Calculated properties

We ran HSE06 on Nd2W2O13Te2 (P-1, triclinic) (remark: 4f levels left out) and found that its computed lowest direct bandgap is 4.69 eV, its computed band gap with SOC is 4.51 eV and its computed direct band gap with SOC is 4.63 eV. When SnRbSeS2 (P-1, triclinic) is calculated with r2SCAN+rVV10, the computed lowest direct bandgap is 1.78 eV and the computed band gap with SOC is 1.44 eV. We ran HSE06 on Sr2UZrO6 (P21/c) and found that its computed lowest direct bandgap is 2.82 eV. We ran HSE06 on Cd2Ca2As3 (C2/m, monoclinic) and found that its computed lowest direct bandgap is 0.98 eV and its computed band gap with SOC is 0.90 eV. When La2BaGe2S8 (Cc, monoclinic) is calculated with HSE06, the computed lowest direct bandgap is 3.49 eV and the computed band gap with SOC is 3.41 eV. When SrB2O4 (strontium metaborate) (Cccm, orthorhombic) is calculated with HSE06, the computed lowest direct bandgap is 6.82 eV and the computed band gap with SOC is 6.82 eV. We ran HSE06 on Cd3(TeO3)2Br2 (C2/m) and found that its computed lowest direct bandgap is 3.92 eV, its computed band gap with SOC is 3.74 eV and its computed direct band gap with SOC is 3.90 eV. We ran HSE06 on CaTa2O21P6 (C2/m, monoclinic) and found that its computed lowest direct bandgap is 4.85 eV, its computed band gap with SOC is 4.81 eV and its computed direct band gap with SOC is 4.81 eV. We ran HSE06 on FeNa3K3Cl8 (C2/m, monoclinic) and found that its computed lowest direct bandgap is 3.91 eV. When AmCe4O9 (Imm2, orthorhombic) is calculated with HSE06, the computed lowest direct bandgap is 0.38 eV. When Ba3GaAs3 (Pnma) is calculated with HSE06, the computed lowest direct bandgap is 1.33 eV and the computed band gap with SOC is 1.29 eV. When Cr3Ca2O8 (P-1, triclinic) is calculated with HSE06, the computed lowest direct bandgap is 2.12 eV. We ran HSE06 on ScSmGe2O7 (C2, monoclinic) (remark: 4f levels left out) and found that its computed lowest direct bandgap is 5.78 eV. When PaSc2NaS6 (R3, rhombohedral) is calculated with HSE06, the computed lowest direct bandgap is 3.03 eV, the computed band gap with SOC is 2.90 eV and the computed direct band gap with SOC is 2.94 eV. When Cu2O (Imma) is calculated with HSE06, the computed lowest direct bandgap is 1.17 eV, the computed band gap with SOC is 0.80 eV and the computed direct band gap with SOC is 1.09 eV. In the lab, Cu2O (Pn-3m) shows a band gap of 2.1 eV (298 K). In the lab, Cu2O (cuprite, Pn-3m) shows a band gap of 2.1 eV. We ran HSE06 on NbBa5N5 (Pbcm, orthorhombic) and found that its computed lowest direct bandgap is 2.05 eV and its computed band gap with SOC is 1.92 eV. When K3(BF4)F2 (Cmc21) is calculated with HSE06, the computed lowest direct bandgap is 7.80 eV and the computed band gap with SOC is 7.77 eV. When TmFrO2 (P63/mmc, hexagonal) is calculated with HSE06 (remark: 4f levels left out), the computed lowest direct bandgap is 4.25 eV, the computed band gap with SOC is 3.81 eV and the computed direct band gap with SOC is 4.18 eV. When C6H18N4O6 (P21/c, monoclinic) is calculated with HSE06, the computed lowest direct bandgap is 5.69 eV and the computed band gap with SOC is 5.67 eV. When C6H19N4O7P (P21, monoclinic) is calculated with HSE06, the computed lowest direct bandgap is 6.83 eV and the computed band gap with SOC is 6.81 eV. When CdCeNa2Se4 (P2/m, monoclinic) is calculated with r2SCAN+rVV10, the computed lowest direct bandgap is 0.78 eV. We ran HSE06 on PdAg2Br4 (Cmce, orthorhombic) and found that its computed lowest direct bandgap is 1.82 eV and its computed band gap with SOC is 1.64 eV. We ran HSE06 on UY2Rb3Te6 (C2/m, monoclinic) and found that its computed lowest direct bandgap is 1.44 eV. We ran HSE06 on C11H11N3O (P-1, triclinic) and found that its computed lowest direct bandgap is 4.64 eV and its computed band gap with SOC is 4.56 eV. We ran HSE06 on Ce2Cs2Se5 (Cmce, orthorhombic) and found that its computed lowest direct bandgap is 1.15 eV, its computed band gap with SOC is 0.91 eV and its computed direct band gap with SOC is 0.91 eV. When C15H11NO2S6 (P-1, triclinic) is calculated with HSE06, the computed lowest direct bandgap is 2.58 eV and the computed band gap with SOC is 2.55 eV. When PS2 (P21, monoclinic) is calculated with r2SCAN+rVV10, the computed lowest direct bandgap is 1.67 eV. We ran HSE06 on MoMgLa2O6 (P-1, triclinic) and found that its computed lowest direct bandgap is 1.81 eV. We ran HSE06 on AuKCs2F6 (Fm-3m, cubic) and found that its computed lowest direct bandgap is 3.09 eV and its computed band gap with SOC is 3.00 eV. When Rb2SrCeBr8 (P2/m) is calculated with HSE06, the computed lowest direct bandgap is 1.89 eV, the computed band gap with SOC is 1.70 eV and the computed direct band gap with SOC is 1.71 eV. We ran HSE06 on CeK2Sb2S6 (C2/m, monoclinic) and found that its computed lowest direct bandgap is 1.54 eV, its computed band gap with SOC is 1.35 eV and its computed direct band gap with SOC is 1.39 eV. We ran HSE06 on Ta3TeBr7 (Cm) and found that its computed lowest direct bandgap is 1.46 eV, its computed band gap with SOC is 1.45 eV and its computed direct band gap with SOC is 1.45 eV.